Calculated properties

compound & symmetry & case & method & result \\
\hline
Zn8Se7S & F-43m & - & hybrid DFT (HSE06) & bulk modulus in HSE06 64 GPa; shear modulus in HSE06 30 GPa; Young's modulus in HSE06 77 GPa \\
GaZn$_{2}$Ti$_{3}$ & Cmmm & - & DFT (r2SCAN) & volume 15.5 Å³ per atom \\
BiBa$_{4}$SbO & I4mm & - & AFQMC on the volume (with the RPA's size correction) & bulk modulus by AFQMC 36.7 GPa; volume by AFQMC 36.41 Å³ per atom; correction by AFQMC to the volume -0.6 % \\
PdNiGe & P4/nmm & - & DFT (r2SCAN) & magnetic moment 0.00 μB per atom \\
ZrFe6Ge4 & R-3m & - & r²SCAN+DMFT at 600 K with a fixed double counting & magnetic ions' share of the states at the poorer edge of the gap by DMFT, taken as 0 if there is no gap or a wide band sets it 0.00 % \\
InRb$_{2}$Ge$_{4}$As$_{7}$ & Cm & (100) facet & r²SCAN+rVV10 & surface energy 0.33 J/m² \\
Dy$_{5}$BS$_{4}$ & I4/m & - & DFT (r2SCAN) & density 7.60 g/cm³; energy above competing phases 6 meV/atom; states at Fermi level 0.26 per eV per atom \\
HfCoSi3 & Cmmm & - & DFT (r2SCAN) & volume 14.6 Å³ per atom \\
Rh$_{3}$Mg$_{2}$Si & Cmmm & (001) facet & DFT (r2SCAN) & surface energy 1.96 J/m² \\
CuMn2(PO4)2 & P21/c & - & r²SCAN+U & largest atomic moment 4.16 μB; magnetisation 0.00 T; lead of parallel spins over the best other order -28 meV per magnetic atom \\
CaNbF6 & R-3m & temperature: 800 & PET-OMat, by classical dynamics & mean linear thermal expansion from 300 K to 800 K in dynamics under a universal potential -1.7 10⁻⁶/K \\
Fe3CoAl4 & P4/mmm & - & DFT (r2SCAN) & magnetic moment 0.00 μB per atom \\
ScTlS$_{2}$ & P6$_{3}$/mmc & - & DFT (r2SCAN) & magnetic moment 0.00 μB per atom \\
ZnGaPS & R3m & - & DFT (r2SCAN) & density 4.12 g/cm³; energy above competing phases 25 meV/atom; cohesive energy 3.39 eV/atom \\
Pd$_{2}$ScSi$_{2}$ & I4/mmm & - & DFT (r2SCAN) & formation energy -0.84 eV per atom \\
Co$_{5}$CaAs$_{3}$ & Cmcm & - & DFT (r2SCAN) & formation energy -0.31 eV per atom \\